Simulation summary

Sn4Se5S3 in P1 by GGA-PBE (remark: doubtful: it includes the strain energy of another functional's geometry) → energy of mixing from SnS2 and SnSe2 in the I-42d structure 1.091 meV/atom
WNb2CN2(010) surface in Amm2, 8.9 Å film by GGA-PBE → density of states within about 0.2 eV of the Fermi level 0.506 states/eV per atom
In2Ga3As4Sb in Cm by PET-OMat-S (machine-learned potential) → volume 27 Å³/atom
Zn4SSeTe2 in P-42m, neutral selenium-site vacancy (V_{Se}), 32-atom cell, from the pure elements by GGA-PBEsol → formation energy 3.3 eV
MgLiAs in P4/nmm by HSE → theoretical band gap 0.0 eV
Al in Fm-3m, neutral H interstitial, 27-atom cell, from the pure elements by LAK (remark: doubtful: it includes the strain energy of another functional's geometry) → formation energy 0.9 eV
MgAgLiC2O6 in P1 by GGA-PBEsol → electron effective mass 0.87 m_e
TiZrSi4 in Amm2, neutral silicon-site vacancy (V_{Si}) (site 4 of 4), 30-atom cell, from the pure elements by r²SCAN → formation energy 1.5 eV
Mg5ZnO6 in P-6m2, neutral O vacancy (site 2 of 4), 36-atom cell, from the pure elements by SevenNet-0 (machine-learned potential) → formation energy 6.4 eV
GeSiO4 in P21, (001) surface, 14.1 Å film by HSE06@PBE → theoretical smallest direct gap 4.849 eV
full-Heusler AlMn2V(110) surface, 8.1 Å film by GGA-PBE (remark: doubtful) → magnetic moment 0.7 μB/atom
orthorhombic ScLaO3(001) surface in Pnma, 11.3 Å film by HSE06+D3(BJ)-ATM → electron affinity 1.3 eV